We ran PBEsol on PtIrScCa (Amm2) (lattice parameters set to CaLaIrPt values) and found that its mean density of states in a window of roughly ±0.2 eV centred on E_F is 0.592 states/eV per atom and its ⟨v_F⟩ is 1.981 10⁵ m/s.

We ran PET-OMat-S (machine-learned potential) on Ti5Co (Cmmm) and found that its shear modulus (VRH average) is 44.86 GPa, its aggregate Young's modulus Y (VRH) is 119.3 GPa, its Voigt-Reuss-Hill Poisson ratio ν_VRH is 0.330, its polycrystalline P-wave velocity is 5.815 km s⁻¹, its isotropic aggregate V_S is 2.931 km s⁻¹ and its Debye characteristic temperature from elastic data is 389.9 K.

When aluminum telluride (I4₁md) is calculated with PBEsol, the effective mass of electrons is 0.36 m_e.

We ran r²SCAN on Sr2IrPt3In4 (P-4m2) (at 3 GPa) and found that its mass density is 10.53 g/cm3, its average nearest-neighbour interatomic distance is 2.801 Å and its relative volume change is -3.107 %.

When ordered AuInS₁.₅Te₀.₅ (C2) is calculated with HSE06, the calculated minimum direct band gap is 1.769 eV and the hole conductivity effective mass (directional harmonic mean) is 0.724 m_e.

When MgY2Ni4Si3 (P-4m2) (+0.5% biaxial strain in the (110) plane) is calculated with LDA, the mean density of states in a window of roughly ±0.2 eV centred on E_F is 0.660 states/eV per atom.

We ran r²SCAN on Cs2InBiI6 (Fm-3m) (+3% biaxial strain in the (111) plane, other dimensions held) and found that its calculated minimum direct band gap is 0.919 eV.

We ran r²SCAN on TaBi₂AsO₈ (P2/c) and found that its volume is 15.0 Å^3/atom.

When TiSiC₂ (Pmm2) is calculated with rev-vdW-DF2 (remark: doubtful), the ⟨v_F⟩ is 4.646 10⁵ m/s.

We ran PBEsol on Mn3Zn (R-3m) and found that its mean density of states in a window of roughly ±0.2 eV centred on E_F is 1.040 states/eV per atom, its ⟨v_F⟩ is 2.785 10⁵ m/s, its spin polarization near the Fermi level is 15.39 %, its maximum local spin moment is 0.642 μB, its magnetocrystalline anisotropy energy (MAE, easy axis positive) is 0.013 meV/atom and its E_MCA/V (easy axis positive) is 0.185 MJ/m³.

We ran PET-OMat-S (machine-learned potential) on ordered Ta₀.₅Nb₂.₅W₂Al (I4mm) and found that its shear modulus (VRH average) is 66.49 GPa, its aggregate Young's modulus Y (VRH) is 178.8 GPa, its C11 is 300.6 GPa, its C12 is 139.1 GPa, its C13 is 143.1 GPa and its C33 is 273.9 GPa.

We ran r²SCAN on TaTi₄C₅ (I4/m) (at a pressure of 5 GPa) and found that its mean density of states in a window of roughly ±0.2 eV centred on E_F is 0.197 states/eV per atom.

When Sn₂Co₂Au (Pmma) is calculated with r²SCAN, the magnetization M is 0.22 μB/atom.

We ran PBEsol on Ni₂MgO₃ (Cmmm) and found that its mean density of states in a window of roughly ±0.2 eV centred on E_F is 0.813 states/eV per atom, its spin polarization near the Fermi level is -40.40 % and its maximum local spin moment is 0.325 μB.

We ran LDA on SnPbMgTe₃ (P3m1) (ε_[0001] = +1.5%, uniaxial) and found that its volume is 29.3 Å^3/atom.

When AlB2-type vanadium diboride (-1.6% (0001) biaxial strain) is calculated with LDA (remark: without LO-TO splitting), the top zone-centre optical mode is 1013 cm-1.

We ran BEEF-vdW on BaRbCl₃ (P4/mbm) and found that its calculated bandgap is 4.56 eV.

We ran GLLB-SC on Li₂Ba₂STeF₂ (P4mm) and found that its calculated bandgap is 4.94 eV.

When monoclinic fergusonite lutetium niobate (ε_[010] = +2%, uniaxial) is calculated with PBEsol, the hole conductivity effective mass (directional harmonic mean) is 1.740 m_e, the strain-induced change in total energy is 2.863 meV/atom and the axial stress under uniaxial loading (tensile positive) is 3.844 GPa.

When AuCu2Mg (I-4m2) is calculated with HSE06, the formation energy from the elements is -0.25 eV atom⁻¹.

We ran optB88-vdW on PdMoTi₂ (P4/mmm) and found that its mean density of states in a window of roughly ±0.2 eV centred on E_F is 0.664 states/eV per atom and its ⟨v_F⟩ is 3.168 10⁵ m/s.

We ran r²SCAN+rVV10 on AlB₂N₃ (C2/m) and found that its minimum first-shell coordination distance d_min of N is 1.410 Å and its d_max from N to its first coordination shell is 1.515 Å.

When Ge₂H₄O₂SSe (Pc) is calculated with optB88-vdW, the hole conductivity effective mass (directional harmonic mean) is 1.140 m_e.

We ran WC on CaHF (F-43m) and found that its strong-absorption onset (α = 10 μm⁻¹) is 4.927 eV, its optical reflectance for 589 nm light is 7.679 %, its index of refraction n for 589 nm light is 1.767, its optical constant k at λ = 589 nm is 0.000, its index of refraction n for 193 nm light is 2.117 and its optical constant k at λ = 193 nm is 0.554.